First-principles data

- clean (100) surface of silicon with p(2×2) ordering of buckled dimers, intact adsorbed CoCp(CO)2, at a coverage of 0.85/nm²: r2SCAN on r2SCAN+rVV10 geometries (remark: partly dissociated, with a bond stretched by over 18%) change in the vacuum energy level from the adsorbate-free to the adsorbate-covered surface -0.99 eV
- dried amorphous SiO2 substrate with exposed, strained silicon sites and 1.4 × 10¹⁴ free OH groups per cm², intact adsorbed acetone, at a coverage of 0.69/nm²: r2SCAN on r2SCAN+rVV10 geometries (remark: one small patch, and a learned potential made the glass; the surface is metastable, as it has a lower form; at best metastable, as a reacted form is lower) change in the vacuum energy level from the adsorbate-free to the adsorbate-covered surface -1.29 eV
- bare monoclinic HfO2(-111), intact adsorbed CO2, coverage 0.76 per nm²: r2SCAN on r2SCAN+rVV10 geometries change in the vacuum energy level from the adsorbate-free to the adsorbate-covered surface 0.33 eV
- bare α-Al2O3(0001), reacted HfI4 (split into HfI3 (on Al and O) and I (on Al)), coverage 0.73 per nm²: r2SCAN on r2SCAN+rVV10 geometries (remark: other products may be lower) change in the vacuum energy level from the adsorbate-free to the adsorbate-covered surface 0.44 eV
- (0001) surface of β-Si3N4 with NH2 and NH coverages of 6.0 and 6.0 nm⁻², reacted HBr (split into Br (with no bond to the surface) and H (on N)), at a coverage of 0.67/nm²: r2SCAN on r2SCAN+rVV10 geometries (remark: other products may be lower) change in the vacuum energy level from the adsorbate-free to the adsorbate-covered surface 1.27 eV